{"formula": "3-fold coordinated VO with a neighboring Ti atom in HfO₂ for Δμ(O) = −3.7 eV", "xc": "Our DFT code (r²SCAN, Freysoldt)", "relaxation energy E_rel of the first electron [eV]": 1.03, "optical depth of the first trapped electron [eV]": 2.87, "binding energy Eb [eV]": 0.436}
{"formula": "ZrO₂ at Δμ(O) = −4 eV with an atom missing from a fourfold-coordinated site adjacent to scandium", "xc": "VASP (PBEsol, Makov-Payne)", "relaxation energy E_rel of the first electron [eV]": 0.956, "optical depth of the first trapped electron [eV]": 2.02, "effective correlation energy U [eV]": 0.356}